Computed values

Hf on Zn's site in wurtzite ZnO (space group P63mc) (charge +2, no free-carrier scattering, 1e20 defects/cm³) was studied in r2SCAN + T-matrix and Boltzmann transport (remark: this method missed its lab check on dopants that give free carriers; the change in the bonds probably reaches beyond the atoms calculated), where its average mass-only phonon-defect scattering rate at 1.5 THz equals 6.5 ns⁻¹, its average mass-only phonon-defect scattering rate at 2 THz equals 53 ns⁻¹, its average mass-only phonon-defect scattering rate at 3 THz equals 29 ns⁻¹ and its average mass-only phonon-defect scattering rate at 4 THz equals 25 ns⁻¹.
N on O's site in β-Ga2O3 (space group C2/m) (threefold (two tetrahedral Ga neighbors) O site, charge -1, no free-carrier scattering, 1e20 defects/cm³) was studied in r2SCAN + T-matrix and Boltzmann transport (remark: this method missed its lab check on dopants that give free carriers), where its average mass-only phonon-defect scattering rate at 1.5 THz equals 0.00029 ns⁻¹, its average mass-only phonon-defect scattering rate at 2 THz equals 0.0010 ns⁻¹, its average mass-only phonon-defect scattering rate at 3 THz equals 0.0050 ns⁻¹, its average mass-only phonon-defect scattering rate at 4 THz equals 0.019 ns⁻¹ and its average mass-only phonon-defect scattering rate at 6 THz equals 0.92 ns⁻¹.
Cd on C's site in 3C-SiC (space group F-43m) (charge +4, no free-carrier scattering, 1e20 defects/cm³) was studied in PBEsol (partly with r2SCAN force constants) + T-matrix and Boltzmann transport (remark: the same calculation in r2SCAN missed its lab check on dopants that give free carriers; from a small supercell, whose images affect the defect strongly), where its average mass-only phonon-defect scattering rate at 2 THz equals 1.3 ns⁻¹, its average mass-only phonon-defect scattering rate at 3 THz equals 11 ns⁻¹, its average mass-only phonon-defect scattering rate at 4 THz equals 89 ns⁻¹, its average mass-only phonon-defect scattering rate at 6 THz equals 240 ns⁻¹, its average mass-only phonon-defect scattering rate at 8 THz equals 77 ns⁻¹ and its average mass-only phonon-defect scattering rate at 12 THz equals 85 ns⁻¹.